First-principles data

[PBEsol+DMFT] orthorhombic CuLaO3 (Ama2, orthorhombic), (010) surface, 6.3 Å film: highest long-lived on-site d-electron moment in the paramagnetic (PM) phase = 0.021 Bohr magnetons, maximum equal-time d-shell moment = 0.809 Bohr magnetons
[BEEF-vdW] Mg2HfPd9 (P4/mmm), Cd substituting for Mg, 1 in 4: ΔE_sub = 0.9 eV
[r2SCAN meta-GGA] hexagonal Zr5HfN6 (P-62m, hexagonal): D_calc = 7.562 g/cm^3, mean distance to the closest neighbouring atom = 2.201 Å, lattice constant a = 5.464 Å, c-axis lattice parameter = 6.103 Å, average distance d_avg from Zr to the 3 nearest atoms = 2.246 Å, average distance d_avg from Hf to the 3 nearest atoms = 2.138 Å
[BEEF-vdW] hexagonal Ni2La2GeSi (P-6m2, hexagonal), (11-20) surface, 4.1 Å film (remark: doubtful: it includes the strain energy of another functional's geometry): surface energy = 1.3 J/m2
[DFT (PBEsol)] Ba2SrB2O6 (C2/m), neutral Cu interstitial, 33-atom cell: computed widest DOS gap near the Fermi level E_F = 3.399 eV, computed gap between the highest occupied and lowest unoccupied levels = 0.000 eV
[MGGAC] orthorhombic FeRu5Sc6 (Immm, orthorhombic) (remark: doubtful: the cells may be in different spin or electronic states, so their differences needn't come from the stated change): DOS within ~0.4 eV of E_F = 0.691 states/eV per atom, near-E_F spin polarization = -32.22 %, largest on-site spin moment = 3.073 Bohr magnetons
[SG4] orthorhombic Al2PtSrSi (Fmm2, orthorhombic): volume = 19 Å³/atom
[DFT-LDA] tetragonal Cu4Ag3 (I4/mmm, tetragonal), (100) surface, 7.1 Å film: vacuum work function = 4.4 eV
[r2SCAN meta-GGA] tetragonal Al4NiPtRu2 (P4/mmm, tetragonal): DOS within ~0.2 eV of E_F = 0.252 states/eV per atom
[DFT (PBEsol)] hexagonal Au2InSb (P-6m2, hexagonal), (11-20) surface, 6.5 Å film: computed band gap = 0.0 eV
[TASK] tetragonal Pt14MoV (P4/mmm, tetragonal), Vac_Pt⁰ center (site 1 of 5), 32-atom cell (remark: doubtful): net magnetic moment of the simulation cell (spin only) = 0.532 Bohr magnetons
[MACE-MPA-0 (machine-learned potential)] orthorhombic RhCo4RuMoTa (Amm2, orthorhombic): bulk modulus = 236 GPa
[MACE-MPA-0 (machine-learned potential)] U2N2Te (I4/mmm), (101) surface, 11.0 Å film: surface energy = 1.1 J/m2
[rVV10] trigonal Bi5SbTe9 (P3m1, trigonal), V_Bi⁰ center (site 1 of 5), 45-atom cell, from the pure elements: formation energy E_f = 2.4 eV
[SOGGA] tetragonal Al5Sc4Mg (P4/mmm, tetragonal): DOS within ~0.2 eV of E_F = 0.576 states/eV per atom
[r2SCAN meta-GGA] Co2Pt2Ni5 (C2/m): smallest interatomic separation = 2.439 Å